Calculations on the gas-phase reaction CH2CCHNH2 → CH2CCH + NH2 with ωB97M(2)//PBE0-D3(BJ) (remark: not checked against measurements) yield a reaction enthalpy at 298 K of 327.1 kJ/mol. Calculations on the gas-phase abstraction Al(N(CH3)2)3 + CH3 → Al(CH3NCH2)(N(CH3)2)2 + CH4 with r²SCAN-D4//ωB97X-D3(BJ) yield a reaction enthalpy at 298 K of -59.3 kJ/mol. Calculations on the vapor-phase ligand metathesis of SiH3F with BH3 giving SiH4 and BH2F with CCSD(T)//ωB97X-D3(BJ) (remark: not checked against measurements) yield a reaction enthalpy at 298 K of -22.3 kJ/mol. With PW6B95-D3(BJ)//ωB97X-D3(BJ), we obtain for the gas-phase conversion of NbBr5 to Nb(SiHCl2)Br4 via silylation by SiH2Cl2 with release of HBr (remark: not checked against measurements; an atom bridges the metal and another atom in the product) a reaction enthalpy at 298 K of 78.5 kJ/mol. With ωB97M-V//ωB97X-D3(BJ), we obtain for the gas-phase protolysis PtF6 + (CH3)3CNH2 → Pt((CH3)3CNH)F5 + HF (remark: this method missed its lab check on transition metals' reaction enthalpies; a species has a lower, rearranged form; strong spin-orbit coupling is left out; a species is a high-lying triplet, not what would really form) a reaction enthalpy at 298 K of -269.2 kJ/mol, a Gibbs energy of reaction at 100 °C and 1 bar of -267.9 kJ/mol, a Gibbs energy of reaction at 200 °C and 1 bar of -267.0 kJ/mol, a Gibbs energy of reaction at 300 °C and 1 bar of -266.3 kJ/mol and a Gibbs energy of reaction at 400 °C and 1 bar of -265.7 kJ/mol. With PW6B95-D3(BJ)//ωB97X-D3(BJ), we obtain for the gas-phase oxidative addition Rh(C2H4)2(acac) + H2S -> RhH(C2H4)2(acac)(SH) (acac = acetylacetonate) (acac: acetylacetonate) (remark: the same calculation in ωB97M-V missed its lab check on transition metals' reaction enthalpies) a reaction enthalpy at 298 K of 21.0 kJ/mol. With ωB97M-V//ωB97X-D3(BJ), we obtain for gas-phase oxidative addition of CH3OH at Rh(C2H4)(acac) to form RhH(C2H4)(CH3O)(acac) (acac: acetylacetonate) (remark: this method missed its lab check on transition metals' reaction enthalpies) a reaction enthalpy at 298 K of -30.2 kJ/mol, a Gibbs energy of reaction at 100 °C and 1 bar of 33.6 kJ/mol, a Gibbs energy of reaction at 200 °C and 1 bar of 50.9 kJ/mol, a Gibbs energy of reaction at 300 °C and 1 bar of 68.1 kJ/mol and a Gibbs energy of reaction at 400 °C and 1 bar of 85.0 kJ/mol. With PW6B95-D3(BJ)//ωB97X-D3(BJ), we obtain for the vapor-phase ligand metathesis of Ni(CH2CHCH2)2 with SiCl(CH3)3 giving Ni(CH2CHCH2)Cl and Si(CH2CHCH2)(CH3)3 (remark: not checked against measurements) a reaction enthalpy at 298 K of 86.5 kJ/mol.